Simulation summary

Within DFT (PBEsol), GaAl2P3 in Immm (remark: without LO-TO splitting) is found to have a maximum zone-center phonon frequency (no LO-TO splitting) of 315 cm^-1.